First-principles data

the product complex of the gas-phase ligand exchange Ru(acac)2(CO)2 + AlH3 → RuH(acac)(CO)2 + AlH2(acac) (singlet; acac: acetylacetonate) was studied in PW6B95-D3(BJ)//ωB97X-D3(BJ) (remark: not checked against measurements), where its ΔH_298 with respect to the isolated reactants equals -311.7 kJ/mol.

Within PBE0-D3(BJ)//ωB97X-D3(BJ), the reactant complex of the gas-phase protolysis Cu(dmap)2 + N2H4 → Cu(NH2NH)(dmap) + Hdmap (doublet; Hdmap: 1-dimethylamino-2-propanol, dmap: 1-dimethylamino-2-propoxide) (remark: not checked against measurements) is found to have a ΔH_298 with respect to the isolated reactants of -44.3 kJ/mol.

the reactant complex of the gas-phase ligand exchange RhH2Cl + AlH3 → RhH3 + AlH2Cl (singlet) was studied in r2SCAN-D4//ωB97X-D3(BJ) (remark: not checked against measurements), where its ΔH_298 with respect to the isolated reactants equals -234.0 kJ/mol.

Within PW6B95-D3(BJ)//ωB97X-D3(BJ), the reactant complex of the gas-phase abstraction Ni(Me-amd)2 + OH → Ni(CH3NC(CH2)NCH3)(Me-amd) + H2O (doublet; Me-amd: N,N'-dimethylacetamidinate) (remark: not checked against measurements) is found to have a ΔH_298 with respect to the isolated reactants of -150.7 kJ/mol.